Simulation summary

When the (112) surface of tetragonal calcium titanate is calculated with r²SCAN (remark: from the mean of two faces 0.3 eV apart; about 0.5 eV less on a face of like energy; the crystal distorts in a learned potential), the semilocal electron affinity is 3.94 eV and the semilocal ionisation energy is 6.68 eV.